DFT results

FeGe4Mn2MoSm2 (P-4m2, #115)
functional: r²SCAN
density: 7.71 g/cm³
states at Fermi level: 0.263 per eV per atom